Q: What does HSE give for Cd incorporated on the Fe sublattice in Sc$_2$FeS$_4$ [I4$_1$/amd] (1 out of 4)?
A: The net spin magnetic moment per cell is 12 μB and the maximum local spin moment is 3.517 μB.

Q: What does GGA-PBEsol give for LaAg2Al2 [P4/nmm] (remark: without LO-TO splitting)?
A: The highest phonon wavenumber at q = 0 (without LO–TO splitting) is 287 cm⁻¹.

Q: What does PET-OMat-S (machine-learned potential) give for HfMn$_5$O$_6$ [P-6] (remark: not the ground state)?
A: The Voigt–Reuss–Hill shear modulus is 31.91 GPa, the Young's modulus (Voigt–Reuss–Hill average) is 88.03 GPa, the highest Gamma-point phonon wavenumber of the calculated cell is 549.6 cm⁻¹, the mixing enthalpy with respect to P-62m HfO and P-62m MnO is -120.4 meV atom⁻¹, the Poisson's ratio ν$_H$ in the Hill approximation is 0.379 and the polycrystalline longitudinal elastic wave velocity v$_l$ is 5.199 km/s.

Q: What does rev-vdW-DF2 give for Sn$_2$PtS$_2$Se$_4$ [Cm]?
A: The E$_{form}$ is -0.41 eV per atom.

Q: What does r²SCAN give for Fe incorporated on the In sublattice (site 1 of 3) in In$_3$BAs$_2$Sb$_2$ [P1] (1 out of 12) (remark: doubtful: the moment doesn't fit the electron count, so bands are partly filled on this k-mesh)?
A: The net spin magnetic moment per cell is 3.778 μB and the maximum local spin moment is 3.271 μB.

Task: estimate the HSE result for Si incorporated on the Al sublattice in Hf$_4$AlGe$_7$ [C2] (1 out of 4).
Answer: substitution energy E$_{sub}$ 0.24 eV

Q: What does GGA-PBEsol give for Ba2ScBiO2Te3 [Cm] (remark: doubtful)?
A: The reciprocal of the direction-averaged inverse hole effective mass is 0.960 m_0.

Task: estimate the vdW-DF-cx result for the (001) surface plane of Ti$_2$Au [I4/mmm] (16.7 Å thick film).
Answer: density of states within about 0.2 eV of the Fermi energy 1.190 states/eV per atom

Task: estimate the HSE result for the (11-20) surface of PdNiAuIn2 [P3m1] (8.8 Å film) (remark: doubtful: it includes the strain energy of another functional's geometry).
Answer: surface formation energy 0.91 J m⁻²

Task: estimate the LDA result for the (11-20) surface plane of UAuSn [P6$_3$/mmc] (7.5 Å thick film).
Answer: density of states within about 0.2 eV of the Fermi energy 1.733 states/eV per atom, spin polarization near E$_F$ 61.93 % and maximum local spin moment 2.364 μB

Q: What does GGA-PBEsol give for a neutral O interstitial defect in SrPt$_2$Zn$_3$ [P6/mmm] (36-atom simulation cell)?
A: The density of states within about 0.4 eV of the Fermi energy is 0.330 states/eV per atom.

Task: estimate the HSE result for a (110)-cut slab of MgY$_2$Sc (thickness of about 7 Å, with substitution of the outermost Mg by Al).
Answer: density of states within about 0.2 eV of the Fermi energy 0.641 states/eV per atom

Q: What does r²SCAN give for Ra incorporated on the Rb sublattice in CsRbAgSb [P2$_1$/m] (1 out of 8) (remark: doubtful)?
A: The net spin magnetic moment per cell is 0.248 μB and the maximum local spin moment is 0.021 μB.

Task: estimate the HSE result for Ta$_2$NbW$_6$Al$_3$ [Immm] (remark: doubtful: it relaxed to a cell whose proportions differ from the given one's by over 8%).
Answer: mean atomic volume 16.2 Å³ per atom

Q: What does GGA-PBEsol give for the (010) surface plane of Mg$_2$SSe [Pmmn] (10.6 Å thick film)?
A: The IP is 5.10 eV.

Task: estimate the PBEsol+DMFT result for Rh substituting for Co (site 5 of 5) in Co5Ni3Ag2 [P3m1] (20% Rh).
Answer: largest persistent d-electron local moment in the paramagnet 1.566 μB and maximum equal-time d-shell moment 1.863 μB

Q: What does HSE give for the (110) surface of NbW4 [C2/m] (4.2 Å film)?
A: The work function is 4.47 eV.

Q: What does r²SCAN give for the (100) surface of Pd4Au4Ag [I4/mmm] (16.9 Å film)?
A: The work function is 5.02 eV.

Task: estimate the HSE result for CsCuBi$_2$S$_4$ [Cmcm].
Answer: E$_{form}$ -0.59 eV per atom

Task: estimate the GGA-PBEsol result for the neutral I vacancy in AgGa$_2$S$_3$I [P1] (35-atom simulation cell).
Answer: calculated width of the largest electronic gap close to E$_F$ 1.120 eV and calculated HOMO-LUMO gap 0.100 eV

Task: estimate the r²SCAN result for a (100)-cut slab of BaFeSi$_3$ (approximately 8 Å thick, indexed in the unit cell of the ordered structure).
Answer: magnetization M 0.46 μB per atom

Task: estimate the SevenNet-0 (machine-learned potential) result for Ac$_2$Cd$_2$AsPO$_2$ [Imma].
Answer: v$_t$ (polycrystal) 1.966 km/s and Debye temperature (elastic) 234.3 K

Task: estimate the vdW-DF result for Li$_6$S$_2$Se [I4/mmm].
Answer: calculated E$_{gap}$ 3.51 eV

Q: What does AM05 give for Ca4Pd2N [I4/mmm]?
A: The density of states within about 0.4 eV of the Fermi energy is 0.436 states/eV per atom.